Q: What does B3LYP-D4/C-PCM with 12 explicit outer waters give for [TiO(H$_{2}$PO$_{4}$)$_{2}$(H$_{2}$O)$_{3}$] in water (octahedral, singlet, ligand bound by 2 phosphoryl O, protonated at phosphoryl O ×4; ligand, in any protonation state: phosphate)?
A: The average Ti–O bond distance for coordinated phosphoryl groups is 1.973 Å, the average Ti–O(oxo) bond length is 1.655 Å, the average Ti–O$_{w}$ bond distance is 2.157 Å, the number of solute–outer water hydrogen bonds with the solute as donor is 8 and the number of solute–outer water hydrogen bonds with the solute as acceptor is 6.